Simulation summary

| crystal | system | method | remark | result |
|---|---|---|---|---|
| CC(CF3)O on the (100) surface of iridium | - | RPBE//rev-vdW-DF2 | the same calculation in rev-vdW-DF2 missed its lab check | formation energy (against CH4(g), H2O(g), HF(g) and H2(g)) 6.63 eV |
| bare Ag(111) | ordered monolayer of the alkyne C14H26 (R-C≡CH → RCC* + ½ H2, R = dodecyl), 3.97 molecules per nm², 2 per cell | optB88-vdW on rev-vdW-DF2 geometries | this kind of calculation missed its lab check; such changes were mostly too negative; noisy by about 0.05 eV | change in work function on coating -1.33 eV |
| hydroxylated monoclinic ZrO2(-111) surface (4.5 bridging OH/nm²) | Cl atom (in Cl3Ti; bonded to Ti, and to Zr of the surface; Cl-Ti 2.38 Å, Cl-surface Zr 2.76 Å) of the adsorbed product of the step O-H* + TiCl4 → O-TiCl3* + HCl, coverage 0.75 per nm² | r²SCAN ΔSCF on r²SCAN+rVV10 geometries | not checked against measurements; the product may have lower forms | core-level Cl 2p3/2 binding-energy shift (relative to Cl bonded to Ti in gaseous TiCl4) -2.66 eV; initial-state part of the Cl 2p3/2 shift (relative to Cl bonded to Ti in gaseous TiCl4) -1.54 eV; final-state (screening) part of the Cl 2p3/2 shift (relative to Cl bonded to Ti in gaseous TiCl4) -1.12 eV |
| near-interface O_As in an Al2O3/In0.5Ga0.5As(001) stack with an As-terminated In0.5Ga0.5As surface | 9.4 Å into the In0.5Ga0.5As from interface 2, the lower As-terminated (001) face of In0.5Ga0.5As against Al2O3, at a site bonded to 2 Ga + 2 In | TASK | one site in one model; the same calculation in HSE06 missed its lab check | effective correlation energy U (charge 0) -0.39 eV |
| reaction CH* → C* + H* on Si-terminated tetragonal WSi2(112) precovered with 4.8 F per nm² | 1.24 nm² cell | harmonic transition-state theory on RPBE//rev-vdW-DF2 | the surface itself rearranges | log10 of the forward rate constant in s⁻¹ (200 °C) -5.0; log10 of the forward rate constant in s⁻¹ (300 °C) -1.8; log10 of the forward rate constant in s⁻¹ (400 °C) 0.5; log10 of the backward rate constant in s⁻¹ (300 °C, per site at unit coverages) 7.8 |
| gaseous ZrCl3(NCO) | name: trichloro(isocyanato)zirconium | binary-encounter-Bethe (BEB) theory on G0W0 levels//ωB97X-D3(BJ) | not checked against measurements | peak total electron-impact ionization cross section 18.3 Å²; electron energy at the peak of the ionization cross section 76 eV |
| clean m-HfO2(-111) | surface O atom (bonded to 3 Hf, and to Si of the adsorbate; 0.5 Å below the adsorbate-free surface's top heavy atom) beside intact adsorbed Si(OEt)4, coverage 0.76 per nm² | r²SCAN ΔSCF on r²SCAN+rVV10 geometries | its lab check passed, but had no case like this | core-level O 1s binding energy (from the vacuum level of the adsorbate-free surface, calibrated to one measured line) 536.25 eV; core-level O 1s binding-energy shift (relative to the substrate's own line) 0.76 eV; initial-state part of the O 1s shift (relative to the substrate's own line) 0.26 eV; final-state (screening) part of the O 1s shift (relative to the substrate's own line) 0.50 eV |
| CuI adsorbed on θ-CuAl2(001), Al termination, Al precoverage 15.7 nm⁻² | 1.46 nm² cell | rev-vdW-DF2 | the surface itself rearranges; it may split as it lands | shortest bond from adsorbate Cu to surface Al 2.44 Å; shortest bond from adsorbate I to surface Al 2.68 Å; Cu-I bond length within the adsorbate 2.81 Å |